r2SCAN with HSE06 band edges gives Al on Ge's site in rutile GeO2 (space group P42/mnm) (in the growth that favours it most) (remark: further charges may be stable) a formation energy ΔE_f with the Fermi level at the center of the bandgap of 0.32 eV.